Calculated properties

HSE06 predicts that Ba2Ge3SiO10 in Pc, no. 7 has a least vertical distance from the electrons' band to the next, near its edge, in HSE06, up to 5 eV of 0.86 eV.
r²SCAN gives Zn3BN3 in P6_3/mmc, no. 194 a density of 5.08 g/cm³, an energy above competing phases of 77 meV/atom and a cohesive energy of 3.91 eV/atom.
r²SCAN predicts that LiTa2N3 in Pmmn, no. 59 has a bulk modulus of 238 GPa.
HSE06 gives ScInSe3 in R3m, no. 160 a theoretical band gap of 1.81 eV.
r²SCAN predicts that the (010) surface of Ca5Pd24Ag3 in Cmm2 has a surface energy of 1.39 J/m².
r²SCAN+rVV10 gives BaGaThN3 in C2/c a density of 8.15 g/cm³, an energy above competing phases of -9 meV/atom and a cohesive energy of 5.58 eV/atom.
r²SCAN+rVV10 predicts that a (112)-oriented surface of Zr2Bi in I4/mmm, no. 139 has a surface energy of 1.31 J/m².
HSE06 gives La5Al3Ti3O18 in C2/m, no. 12 a theoretical band gap of 4.25 eV.
r²SCAN gives the (20-1) surface of MgVO2 in P2/m a work function of 3.57 eV.
r²SCAN+U+rVV10 predicts that GdTi14Ge16TaO48 in R3 (remark: the magnetic order is undecided) has a net moment of 0.09 μB per atom.
r²SCAN gives a (010)-oriented surface of Ba2TaN3 in C2/c, no. 15 an adsorption energy of whole H2 in r2SCAN of -0.13 eV.
r²SCAN predicts that Hg2CdZnS4 in Cm, no. 8 has an energy above competing phases of 30 meV/atom.
DD-r²SCANH with spin-orbit coupling gives RbNbSe2 in P6_3/mmc, no. 194 an excess of the least direct gap over the band gap by DD-r2SCANH of 0.15 eV.
r²SCAN gives LaLu2O3N in Pnma a volume of 14.2 Å³ per atom.
r²SCAN+rVV10 gives La2SnO in P4/nmm, no. 129 a bulk modulus of 71 GPa.
r²SCAN predicts that Sr3SnSeS3 in Pmn2_1, no. 31 has a net moment of 0.00 μB per atom.
r²SCAN gives Y3IrC in Pnma, no. 62 a volume of 21.5 Å³ per atom.
r²SCAN gives the (211) surface of TcSi in Pm-3m a surface energy of 2.18 J/m².
G₀W₀@r²SCAN (with r²SCAN's spin-orbit coupling added) gives TlIn3P4 in P-43m, no. 215 a theoretical least direct gap by G0W0 with spin-orbit coupling of 0.74 eV and a theoretical excess of the least direct gap over the band gap by G0W0 with spin-orbit coupling of 0.00 eV.
HSE06 predicts that BaTe3O9 in P21/m has a theoretical least direct gap of 3.44 eV, a theoretical band gap with spin-orbit coupling of 3.45 eV, a density of 5.81 g/cm³ and an energy above competing phases of 23 meV/atom.
r²SCAN gives Sc9Ti2Ta2C11 in P-1 (remark: the magnetic order is undecided) a size of the spin polarisation at Fermi level of 82 %.
r²SCAN gives a (2-1-14)-oriented surface of HfW7N12 in P-31m, no. 162 a surface energy of 2.24 J/m².
r²SCAN gives Hf5Re3Hg3 in I4mm, no. 107 a bulk modulus of 141 GPa.
HSE06 gives GaMoTe2S in R3m, no. 160 a theoretical least direct gap of 1.41 eV and a theoretical band gap with spin-orbit coupling of 1.23 eV.